Q: What does MVS give for vanadium substituting for Si in monoclinic Ag2ZnSiO4 (Pc, monoclinic) (1 in 4)?
A: The calculated width of the largest electronic gap close to EF is 1.202 eV and the calculated E_LUMO − E_HOMO is 0.000 eV.

Q: What does HSE06 give for the monoclinic Sr2VN3 (001) surface (C2/c, monoclinic) (12.2 Å film)?
A: The ionization potential (IP) is 4.39 eV.

Q: What does PBEsol give for C_B in tetragonal Mg2Rh5AlB2 (P4/mbm, tetragonal) (1 in 8)?
A: The average DOS within approximately ±0.4 eV of the Fermi level is 0.270 states/eV per atom.

Task: estimate the r2SCAN-L result for orthorhombic BaSrLa2Ni2O8 (Amm2, orthorhombic) (remark: doubtful: it includes the strain energy of another functional's geometry).
Answer: mixing energy relative to SrLaNiO4 and BaLaNiO4 in the Cmcm structure 3.195 meV/atom

Q: What does SevenNet-l3i5 (machine-learned potential) give for rhombohedral Mg2Zn3Se4Te (R3m, rhombohedral)?
A: The Hill shear modulus is 17.71 GPa, the isotropic Young's modulus in the Voigt–Reuss–Hill (VRH) scheme is 47.17 GPa, the c11 is 74.68 GPa, the c12 is 34.13 GPa, the c13 is 29.60 GPa and the c33 is 83.62 GPa.

Task: estimate the revPBE0 result for Mo_W (4-fold site) in monoclinic ErAgW2O8 (C2/m, monoclinic) (1 in 4).
Answer: M_tot per cell 6 Bohr magnetons and highest spin moment of any atom 2.958 Bohr magnetons

Task: estimate the r2SCAN result for the tetragonal W4Mo5 (110) surface (I4/mmm, tetragonal) (6.7 Å film).
Answer: E_vac − EF 4.78 eV

Q: What does r2SCAN give for orthorhombic Ta4TiTl3 (Cmmm, orthorhombic) (remark: doubtful: it includes the strain energy of another functional's geometry)?
A: The mixing energy relative to Ti5Tl3 and Ta5Tl3 in the Cmmm structure is 25.90 meV/atom.